First-principles data

Calculations on GaY4Te2Se (P2/m) with r²SCAN+rVV10 yield an elastic constant (C11) of 118 GPa, an elastic constant (C12) of 36.4 GPa, an elastic constant (C13) of 45.1 GPa, an elastic constant (C22) of 108 GPa, an elastic constant (C23) of 50.9 GPa and an elastic constant (C33) of 107 GPa.
Calculations on Cr3Nb2B4 (P21/c) with r²SCAN yield an elastic constant (C11) of 559 GPa, an elastic constant (C12) of 180 GPa, an elastic constant (C13) of 153 GPa, an elastic constant (C22) of 565 GPa, an elastic constant (C23) of 145 GPa and an elastic constant (C33) of 570 GPa.